First-principles data

We ran MACE-MPA-0 (machine-learned potential) on Zr₃RuW₂Si₃ (space group Amm2) (remark: doubtful: the cell and its end members may not have kept one structure) and found that its enthalpy of mixing ΔH_mix from the P6̄2m end members ZrRuSi and ZrWSi is -1.712 meV/atom.